Calculated properties

[r2SCAN meta-GGA] potassium copper selenide (KCu6Se2) (space group P4/mmm): density = 6.33 g/cm³, energy above competing phases = 37 meV/atom, cohesive energy = 3.58 eV/atom, states at Fermi level = 0.20 per eV per atom
[r2SCAN+rVV10] BiPo2Tl (space group R-3m): density = 9.43 g/cm³, energy above competing phases = -11 meV/atom, cohesive energy = 2.67 eV/atom
[r2SCAN meta-GGA] cesium mercury chloride (CsHgCl3) (space group Pnma): calculated least direct gap = 2.81 eV
[HSE06 hybrid DFT] lithium bismuth iodide (LiBiI4) (space group P2/m): calculated least direct gap = 2.68 eV
[r2SCAN meta-GGA] intermetallic TiAl7(116) (space group P4/mmm): surface energy = 1.16 J/m²
[r2SCAN meta-GGA] titanium molybdenum carbide (TiMoC2) (space group C2/m): volume = 10.2 Å³ per atom
[r2SCAN meta-GGA] intermetallic Pt2Sn5 (space group R-3m): root-mean-square Fermi velocity = 7.94 10⁵ m/s, plasma frequency along a = 4.79 eV, plasma frequency along b = 4.79 eV, plasma frequency along c = 5.34 eV
[r2SCAN meta-GGA] ordered MnGe0.5Si0.5(010) (space group P21): surface energy = 1.42 J/m²